pristine Mo(110) slab, loss peak (mostly the umbrella of CH3 bonded to Mo and Si) in the infrared difference spectrum (after less before, reacting groups only, field normal to the surface, 20 cm-1 line width) of the step F* + SiMe3* → SiMe3F (earlier: SiMe3F dissociates at its bond to F), cell area 1.1 nm² by r²SCAN+rVV10 (remark: not checked against measurements; the product may have lower forms) -> IR intensity loss per cell (equivalent single line of the same peak height) 2.4 km/mol